Simulation summary

[r2SCAN] Pd₅Ag₄ (I4/mmm), (100) slab, d_slab = 16.8 Å: DOS within ~0.2 eV of EF = 0.573 states/eV per atom
[r2SCAN+SOC] YCuSi (P6̄m2), (112̄0) slab, d_slab = 16.3 Å: DOS within ~0.2 eV of EF = 0.524 states/eV per atom
[HSE06] Ni₂AuGa, slab model of the (100) surface, about 9 Å thick, orientation given in the ordered crystal's axes, with palladium in place of the outermost nickel: DOS within ~0.2 eV of EF = 0.313 states/eV per atom
[MS-B86bl] Cr₃Pd₂ (I4/mmm), (110) slab, d_slab = 7.8 Å: DOS within ~0.2 eV of EF = 0.911 states/eV per atom
[HSEsol] MgScNi (Cmcm), (001) surface, 5.7 Å film: DOS within ~0.2 eV of EF = 0.609 states/eV per atom
[r2SCAN] SrMgZn (P-6m2), (11-20) surface, 9.6 Å film: DOS within ~0.2 eV of EF = 0.909 states/eV per atom
[r2SCAN] Sc₃IrGa₂Al₃ (P6̄2m), (101̄0) slab, d_slab = 11.5 Å: DOS within ~0.2 eV of EF = 0.538 states/eV per atom
[OFR2] IrCo4Al5 (Cmmm): DOS within ~0.2 eV of EF = 0.442 states/eV per atom
[HSE06] Co₄Pt₄Ni (I4/mmm): DOS within ~0.2 eV of EF = 0.443 states/eV per atom, spin polarisation near the Fermi level = -38.90 %, maximum site-projected spin moment = 2.237 Bohr magnetons
[r2SCAN+D3(BJ)+SOC] Ta₂Nb₅ (I4/mmm), (110) slab, d_slab = 11.6 Å: DOS within ~0.2 eV of EF = 1.349 states/eV per atom
[r2SCAN+SOC] Sc₅Ru₄In (P4/mmm), (101) slab, d_slab = 9.4 Å: DOS within ~0.2 eV of EF = 0.772 states/eV per atom
[r2SCAN] Sc3CoAg2 (Cmmm), (010) surface, 6.8 Å film (remark: doubtful): DOS within ~0.2 eV of EF = 0.720 states/eV per atom
[r2SCAN] TaW2Mo (Immm), (010) surface, 6.7 Å film: DOS within ~0.2 eV of EF = 0.913 states/eV per atom
[vdW-DF2] SrNi2Si2N (I4/mmm): DOS within ~0.2 eV of EF = 0.337 states/eV per atom
[HSE06] HfZrAg (P4/mmm), (110) surface, 4.5 Å film: DOS within ~0.2 eV of EF = 0.943 states/eV per atom
[BEEF-vdW] MgNi₂In, slab model of the (101̄0) surface, about 11 Å thick, orientation given in the ordered crystal's axes, with thallium in place of the outermost indium: DOS within ~0.2 eV of EF = 0.659 states/eV per atom
[HSE06] NbPdSi (Pnma), (010) slab, d_slab = 9.4 Å: DOS within ~0.2 eV of EF = 0.540 states/eV per atom
[PBEsol] PtNi2Sn4 (R-3m), (0001) surface, 8.9 Å film: DOS within ~0.2 eV of EF = 0.524 states/eV per atom
[r2SCAN] MgB (R-3m), (11-20) surface, 4.7 Å film (remark: doubtful): DOS within ~0.2 eV of EF = 0.436 states/eV per atom
[HSE06] RhPdGa (I4mm), (100) slab, d_slab = 11.6 Å: DOS within ~0.2 eV of EF = 0.428 states/eV per atom
[PBEsol] Sc5FeZn4 (P4/mmm), (110) surface, 4.6 Å film: DOS within ~0.2 eV of EF = 1.260 states/eV per atom
[BEEF-vdW] Hf₅N₄ (I4/m), (100) slab, d_slab = 7.1 Å: DOS within ~0.2 eV of EF = 0.524 states/eV per atom
[PBEsol] Ta₂RuN₃ (P6̄2m), (101̄0) slab, d_slab = 17.7 Å: DOS within ~0.2 eV of EF = 0.580 states/eV per atom
[HISS] Ti4Mo (I4/m): DOS within ~0.2 eV of EF = 1.029 states/eV per atom